Formula & Symmetry & Case & Functional & Remark & Result \\
\hline
fluorinated ($\bar{1}$11) surface of monoclinic HfO$_2$ with 18.3 F atoms per nm² & - & surface F atom (bonded to Hf, and to Al of the adsorbate; 0.1 Å above the adsorbate-free surface's top heavy atom; one of 2 alike) beside reacted AlHMe2 (split into CH3Al (on F) and CH4 (with no bond to the surface)), 0.76 nm⁻² coverage & r2SCAN on r2SCAN+rVV10 geometries & the surface is metastable, as it has a lower form; other products may be lower & Bader charge of F (ground state) -0.82 e; Bader charge of F (with the core hole, counting its charge) -0.02 e; range of the initial-state F 1s shifts over the like atoms (highest less lowest) 0.24 eV \\
germanium dangling bond back-bonded to three germanium atoms near the interface of HfO$_2$ with Ge(001) & - & 0.6 Å into the Ge from interface 1, the upper (001) face of Ge against HfO2, total charge 0, reaction: Ge-H → bare Ge + H in a nearby bond & HISS & one path at one site in one model; the bonds that change differ from those named; not checked against measurements & reaction energy (final less initial state) 1.41 eV \\
gas-phase dissociative ionization e⁻ + NiCp(OH) → Ni(OH)⁺ + Cp + 2 e⁻ & - & - & CCSD(T)//ωB97X-D3(BJ) & not checked against measurements & thermochemical threshold energy at 0 K 12.27 eV \\
HfSi2 & Cmcm & free-standing 1.7 nm thick (010) film, 11 atomic layers, both faces Si-terminated and cut 2.10 Å above the next Hf layer, 300 K, current along [001] & r2SCAN meta-GGA & not checked against measurements & ballistic conductance per width (Fermi level shifted by -0.2 eV) 13.2 G₀/nm; ballistic conductance per width (Fermi level shifted by -0.1 eV) 13.0 G₀/nm; ballistic conductance per width (Fermi level shifted by +0.1 eV) 11.2 G₀/nm; ballistic conductance per width (Fermi level shifted by +0.2 eV) 11.1 G₀/nm \\
tungsten (110) after deposition of 14.2 F per nm² onto the bare surface & - & one impact of a neutral 15 eV Ar atom, impinging along the normal 0.1 Å from the top atom (F), path 0.08 Å from F raised 1.6 Å above the top and 1.37 Å from W at the top, 0 K substrate, depth positive below the host's top atom, negative above & r2SCAN molecular dynamics & one trajectory, not a mean & gain in potential energy (at 1.3 fs) -0.01 eV; gain in potential energy (at 8.9 fs) 0.12 eV; gain in potential energy (at 16.6 fs) 1.74 eV; gain in potential energy (at 24.6 fs) 6.45 eV; gain in potential energy (at 26.4 fs) 6.94 eV; gain in potential energy (at 57.4 fs) 3.97 eV \\
clean TiO$_2$ anatase (101) & - & ordered monolayer of the carboxylic acid C12H22O2 (R-COOH → RCOO* + H*, R = undec-10-enyl, H* on a surface anion), coverage 3.45 molecules nm⁻², 2 per surface cell & rev-vdW-DF2 & - & number of gauche bonds in the tails 0 per cell; mean number of bonds to the surface 1.5 per molecule; mean bond length from the molecule's O to the surface's Ti 2.04 Å \\
GaN (gallium nitride) & - & Fe in an interstitial position ($\mathrm{Fe_{i}}$), spin-polarized, total moment 4 μB at charge state +2 and 3 μB at charge state +1 & DD-r2SCAN & from an extrapolated curve; such barriers missed their lab check, and real ones can be far lower & classical capture barrier from the configuration-coordinate curves (hole capture at charge +1) 0.91 eV \\
In-Ga-Zn oxide (amorphous, 5:1:6 metal atomic ratio) & - & O atom (bonded to 4 In at 2.09 to 2.37 Å), non-defective cell, melt-quench realization 7 & r2SCAN meta-GGA & such values missed their lab check; a learned potential made the glass & quadrupole coupling C_Q of ¹⁷O 2.91 MHz; field-gradient asymmetry η 0.38 \\
amorphous Si$_3$N$_4$ at surface coverages of 4.3 nm⁻² for NH$_2$ and 4.3 nm⁻² for NH & - & band of the antisymmetric N-H stretch of hydrogen-bonded NH2 bonded to Si (one mode per cell) at the reacting site after the step N-H* + Hf(NMe2)4 → N-Hf(NMe2)3* + HNMe2, simulation cell of 1.2 nm² & DFT (PBEsol) & such values missed their lab check in r2SCAN+rVV10; one small patch, and a learned potential made the glass; the product may have lower forms & harmonic wavenumber 3546 cm-1 \\
3C-silicon carbide & - & substitutional Pt impurity at the Si site ($\mathrm{Pt_{Si}}$), most favourable atomic arrangement for each defect charge & r2SCAN meta-GGA & the spin is unsure; not checked against measurements & lowest principal value of the elastic dipole (positive if it expands the crystal) (charge 0) 5.3 eV; middle principal value of the elastic dipole (positive if it expands the crystal) (charge 0) 11.7 eV; highest principal value of the elastic dipole (positive if it expands the crystal) (charge 0) 11.7 eV \\
perovskite (SrZrO$_3$)_8 containing 6 substitutional Sn at Zr positions & - & monodomain at 0 K and constant strain, one unstressed quasi-random configuration, SG P21/m, pseudocubic lattice parameters a ≤ b ≤ c & DFT (PBEsol) & the same calculation in r2SCAN+rVV10 missed its lab check & lowest principal static permittivity 17.9; middle principal static permittivity 20.4; highest principal static permittivity 21.5 \\
interfacial Ru at coincident Ir(111)/w-AlN(000$\bar{1}$) (N-terminated) & - & on the most loosely packed Ir site, 0.77 nm²/solute, 4:3 matched surface cells, rotated 30°, AlN strained by 1%/1% & r2SCAN meta-GGA & not checked against measurements; an idealized interface, with no sites tried inside the AlN & segregation energy from a substitutional site in bulk Ir (negative if bound) 0.30 eV \\
V_O near the SiO$_2$/Al$_{0.25}$Ga$_{0.75}$N interface on the polar faces of Al$_{0.25}$Ga$_{0.75}$N & - & interface 1, a-SiO$_2$ on the metal face of Al$_{0.25}$Ga$_{0.75}$N(0001), 4.4 Å into the SiO$_2$, site coordinated by 2 Si & r2SCAN meta-GGA & one site in one model; includes a wider rearrangement of the stack; not converged with the cell's size; the same calculation in HSE06 missed its lab check & transition level above valence band of Al0.25Ga0.75N (+2/+1) 1.79 eV; transition level above valence band of Al0.25Ga0.75N (+1/0) 2.65 eV \\
a regular Si-O bond near the interface of monoclinic HfO2(001) on amorphous SiO2 & - & 0.6 Å into the amorphous SiO2 from interface 1, total charge 0, reaction: Si-O + HF → Si-F + H-O & r2SCAN + harmonic transition-state theory & one path at one site in one model; the bonds that change differ from those named; an end point may not be fully relaxed; the path dips below its end; only H's modes are counted, with one too many at the saddle; no tunnelling; not checked against measurements & kinetic isotope effect on the reverse rate, hydrogen over deuterium (at 125 °C) 1.4; kinetic isotope effect on the reverse rate, hydrogen over deuterium (at 400 °C) 1.2 \\
a single Ni adatom on monolayer 1T-PtS2 & - & - & r2SCAN+rVV10 & - & distance to the nearest S atom (at the easiest hop's saddle) 2.07 Å; height above the clean surface's outermost atom (at the easiest hop's saddle) 1.03 Å; Bader charge (at the easiest hop's saddle) 0.46 e; magnitude of its Hirshfeld spin moment (at the easiest hop's saddle) 0.00 μB \\
In-Ga-Zn oxide (amorphous, 10:1:1 metal atomic ratio) & - & O atom (neighbours In at 2.11 Å (which has 5 O), In at 2.15 Å (6 O), In at 2.23 Å (4 O), In at 2.38 Å (6 O); 1.89 Å from the defect) at an O vacancy (charge 0; the missing O was bonded to 3 In; nearest metals In at 2.1 Å, In at 2.2 Å, In at 2.8 Å, In at 3.6 Å and In at 3.6 Å), 1 eV smearing, energy calibration from the experimental ZnO peak position & r2SCAN with a full core hole & not checked against measurements; a learned potential made the glass; it may ionize in a larger cell; includes a lasting rearrangement of the glass & peak cross-section of the O K-edge absorption (1st of 2 peaks) 0.99 Mb; peak cross-section of the O K-edge absorption (2nd of 2 peaks) 0.79 Mb \\
SiO$_2$/GaN(1$\bar{1}$00) interface & - & Si atom (bonded to 1 H at 1.44 Å and 3 O at 1.59 to 1.60 Å; bonded to the added H; 1.9 Å into the amorphous SiO2 from the interface) at an N vacancy with added 2 H (charge 0; spin moment 1 μB; 0.3 Å into the amorphous SiO2 from the interface) in a stack & PBEsol ΔSCF on HSE06 geometries & atoms' shifts narrowly missed their lab check; one small model of the interface; atoms move off their sites; a lower structure may be missing; the frozen core made Si's shifts 12% too large in test molecules & initial-state part of the Si 2p shift (relative to the same atom without the defect) -0.36 eV; final-state (screening) part of the Si 2p shift (relative to the same atom without the defect) 0.09 eV \\
ZnSe (zinc selenide) & - & N–H complex ($\mathrm{N_{Se}}$–$\mathrm{H_{i}}$), most favourable atomic arrangement for each defect charge & HSE06 hybrid DFT & not checked against measurements & change in formation energy at a hydrostatic volume change of -1.5% (charge 0) -68 meV; change in formation energy at a hydrostatic volume change of +1.5% (charge 0) 62 meV; change in formation energy at -2% biaxial strain in the (001) plane in the most favourable orientation (charge 0) -87 meV; change in formation energy at +2% biaxial strain in the (001) plane in the most favourable orientation (charge 0) 62 meV; change in formation energy at -1% strain under uniaxial stress along [110] in the most favourable orientation (charge 0) -39 meV; change in formation energy at +1% strain under uniaxial stress along [110] in the most favourable orientation (charge 0) -5 meV \\
MoO$_2$Cl$_2$ on an initially clean (110) surface of IrO$_2$ & - & coverage 0.83 per nm², reacted: split into MoO2Cl (on Ir and O) and Cl (on Ir), 1 Mo-Cl bond opened & rev-vdW-DF2 & the same calculation in r2SCAN+rVV10 missed its lab check; the thin slab distorts; other products may be lower & reactive adsorption energy from the gas (negative if exothermic) -3.42 eV \\
Si dangling bond with three N back-bonds where As replaces the Si, near the Si$_3$N$_4$/GaN interface on the polar faces & - & Si$_3$N$_4$/GaN interface #2 (N-polar, (000$\bar{1}$)), 1.0 Å on the amorphous Si$_3$N$_4$ side & HISS & one site in one model; shallow levels aren't counted; includes a wider rearrangement of the stack & stable charge with the Fermi level at the VBM of GaN 1 e; stable charge with the Fermi level at the CBM of GaN -2 e \\
interfacial Pd at coincident Cu(111)/Ti(0001) & - & 1 solute per 0.66 nm², 4:3 surface unit cell match, twist angle 30°, Ti strain -0.6% and -0.6% & r2SCAN meta-GGA & this method missed its lab check; an idealized interface, with no sites tried inside the Ti; the conductor would break within itself first & Rice-Wang change in the work of separation per solute atom (negative if embrittling) (solute on the Cu fracture surface) 0.19 eV; change in the work of separation per area (solute on the Cu fracture surface) 0.05 J/m² \\
hydroxylated α-cristobalite SiO$_2$(101) (single silanols, 4.9 OH/nm²) & - & surface O atom (bonded to Si, and to V of the adsorbate; 0.4 Å below the adsorbate-free surface's top heavy atom) beside the adsorbed product of the step O-VO(OiPr)2* + H2O → O-VO(OH)(OiPr)* + iPrOH (earlier: VO(OiPr)3 binds at O-H and loses OiPr as iPrOH), 0.61 nm⁻² coverage & PBEsol ΔSCF on r2SCAN+rVV10 geometries & its lab check passed, but had no case like this; the product may have lower forms & core-level O 1s binding energy (from the vacuum level of the adsorbate-free surface, calibrated to one measured line) 537.22 eV; core-level O 1s binding-energy shift (relative to the substrate's own line) -0.72 eV \\
NiSi (nickel monosilicide) & Pnma & freestanding [001]-oriented nanowire, 1.51 nm in diameter,, modeled as a periodic Ni$_{42}$Si$_{42}$ cell of 84 atoms & r2SCAN meta-GGA & not checked against measurements; partly reconstructed from the ideal cut & excess energy over the bulk crystal (0 K) 0.399 eV/atom; excess energy per nominal surface area (0 K) 2.03 J/m² \\
Cu & Fm-3m & adsorbed atomic P on the (111) surface, unreconstructed, with the B step (close-packed, with a triangular microfacet), on the vicinal (332) surface with terraces 11.7 Å wide, one P per 7.6 Å of step & r2SCAN+rVV10 on rescaled PBEsol geometries & this method missed its lab check & binding energy to the step (from its best terrace site to its best step site, positive if it gathers at steps) 0.77 eV; change in the step energy per length (on moving the P from the terrace to the step) -102 meV/Å; log10 of the ratio of its best step site's occupancy to its best terrace site's (dilute Boltzmann estimate at 25 °C) 13.0; log10 of the ratio of its best step site's occupancy to its best terrace site's (dilute Boltzmann estimate at 200 °C) 8.2; log10 of the ratio of its best step site's occupancy to its best terrace site's (dilute Boltzmann estimate at 400 °C) 5.8 \\
the aqueous cleavage of the Si-N bond of Si(OH)3-NHSi(OH)3 (a cluster model of silicon nitride) by HF2⁻ with NH4⁺ & - & 3 further explicit waters, etchant at 1 mol/L, its parts already together, an alternative to the lowest path found, associative path & PBE0-D3(BJ)/SMD//B3LYP-D4 & this method missed its lab check; ωB97M-V's Si-N barriers are far below those from measured etch rates & Gibbs energy barrier at 25 °C (largest rise from the reactants or any minimum reached first) 48.7 kJ/mol \\
O vacancy near the amorphous Al$_2$O$_3$/β-Ga$_2$O$_3$($\bar{2}$01) interface & - & 1.0 Å into the amorphous Al2O3 from interface 2, total charge 0, reaction: the O vacancy + H2 → 2 H on its cations & r2SCAN + transition-state theory with a kT/h prefactor & one path at one site in one model; not checked against measurements & log10 of the zero-point-corrected forward rate per second (at 125 °C) 2.3; log10 of the zero-point-corrected forward rate per second (at 400 °C) 6.9; log10 of the zero-point-corrected reverse rate per second (at 125 °C) -21.5; log10 of the zero-point-corrected reverse rate per second (at 400 °C) -7.2 \\
TaN (tantalum nitride) & P$\bar{6}$2m & Mg diffusing by the vacancy mechanism, occupying the Ta lattice site, associated with a missing Ta atom & optB86b-vdW on r2SCAN geometries & not checked against measurements; activation energies built on it missed their lab check & migration barrier (within the (001) plane) 3.91 eV; upper bound on the migration barrier (in all three dimensions) 4.11 eV; top of the highest hop in which the guest moves (above the lowest guest-vacancy pair) 1.57 eV \\
amorphous In-Zn oxide (In:Zn = 1:2) & - & O atom (bonded to 2 In and 2 Zn; 3.63 Å from the defect) at an O vacancy (charge +2; the missing O was bonded to 2 In and 2 Zn; nearest metals Zn at 1.7 Å, In at 2.2 Å, In at 2.3 Å, Zn at 2.9 Å and Zn at 3.2 Å) & HSE06 on r2SCAN geometries & such values missed their lab check; a learned potential made the glass; the sign means little, as η is near 1 & quadrupole coupling C_Q of ¹⁷O 1.89 MHz \\
B on Si's site with added H near the interface of pseudomorphic Si0.75Ge0.25 on Si(001) & - & d$_{int}$ = 3.4 Å (in Si$_{0.75}$Ge$_{0.25}$, from interface #1) & HSE06 hybrid DFT & one site in one model; the passivant doesn't stay bonded at the defect; its rebonding leaves an atom further out short of a bond & net spin moment (charge state -1) 1 μB; largest Hirshfeld spin of one atom, on Ge (charge state -1) 0.27 μB \\
zircon-type ZrSiO$_4$ & - & La–vacancy complex ($\mathrm{La_{Zr}}$–$\mathrm{V_{O}}$), most favourable atomic arrangement for each defect charge & HSE06 hybrid DFT & not checked against measurements & lowest principal value of the elastic dipole (positive if it expands the crystal) (charge +1, Fermi level at the valence band top) 15.8 eV; middle principal value of the elastic dipole (positive if it expands the crystal) (charge +1, Fermi level at the valence band top) 16.8 eV; highest principal value of the elastic dipole (positive if it expands the crystal) (charge +1, Fermi level at the valence band top) 29.6 eV \\
MFM capacitor at V = 0 (film: Pca21 Hf$_{0.5}$Zr$_{0.5}$O$_2$ (001), both electrodes: RuO$_2$ (100) with O termination) & - & 8 cation planes thick, ordered alloy, rutile RuO2 strained to fit the film, abrupt single-domain model, polarization counted from cubic fluorite, with 1/2 O removed and 1/2 F added for each outermost cation at its top interface & LDA on r2SCAN+rVV10 geometries & not checked against measurements; an electrode reconstructed; sensitive to spin; such voltages were far off in lab checks, mostly with the wrong sign & built-in voltage (top electron barrier minus bottom, at zero displacement field) -0.16 V \\
F on S's site in free-standing monolayer SnS (puckered) & - & - & HSE06 hybrid DFT & such sites, shapes and spins missed their lab check & net spin moment (charge +1) 0.0 μB; distance from the F atom to its nearest neighbour, Sn (charge +1) 2.15 Å; Bader charge of the F atom (charge +1) -0.83 e; net spin moment (charge 0) 1 μB; distance from the F atom to its nearest neighbour, Sn (charge 0) 2.13 Å; Bader charge of the F atom (charge 0) -0.84 e \\